4H-SiC, lanthanum-for-carbon substitution (LaC), 4H polytype, off-center La on the hexagonal C site, charge state -1, free-carrier scattering neglected, directionally averaged by HSE06 (partly with r2SCAN force constants) + T-matrix and Boltzmann transport (remark: the same calculation in r2SCAN missed its lab check on dopants that give free carriers; the defect's scattering is probably a little low; rough, as it's largely extrapolated to long waves; from a small supercell, whose images affect the defect strongly) → lattice thermal conductivity (LTC) with 1 × 10^21 defects/cm^3 at T = 300 K 36.6 W m-1 K-1